First-principles data

BEEF-vdW run on CuAuO2 [P63/mmc], N substituting for O, 1 in 16 finished: density of states within about 0.4 eV of the Fermi level = 0.620 states/eV per atom, spin polarisation near the Fermi level = 3.72 %, net spin moment of the cell = 8.418 μB, largest spin moment on one atom = 0.690 μB
DFT (PBEsol) run on intermetallic Nb7Pt [No. 166], neutral Nb-site vacancy (V_Nb) (site 3 of 3), 32-atom cell finished: density of states within about 0.4 eV of the Fermi level = 0.900 states/eV per atom
LDA (VWN) run on intermetallic Mo3Ag [No. 65], neutral Ag-site vacancy (V_Ag), 36-atom cell finished: density of states within about 0.4 eV of the Fermi level = 0.736 states/eV per atom
DFT (PBEsol) run on intermetallic CoNi [No. 164], neutral Ni-site vacancy (V_Ni), 36-atom cell finished: density of states within about 0.4 eV of the Fermi level = 1.100 states/eV per atom, spin polarisation near the Fermi level = -62.20 %, largest spin moment on one atom = 1.704 μB